Simulation summary

Calculations on MgV₂P₂O₁₀ (#12) (uniaxial strain ∥ [010]: -1%) with hybrid DFT (HSE06) yield a longest distance from V to its first shell of neighbours of 1.596 Å and a mean transverse strain of 0.243 %.